Computed values

Crystal	Symmetry	Case	Functional	Remark	Result
(001) monoclinic Ni-Cu-Sn compound NiCu2Sn4 surface	C2/m, no. 12	slab thickness = 15.4 Å	DFT-r2SCAN	-	electron work function 4.18 eV
(101) tetragonal cadmium sulfide CdS surface	P42/mnm, no. 136	slab thickness = 10.7 Å	HISS	doubtful: it includes the strain energy of another functional's geometry	surface energy 0.46 J/m²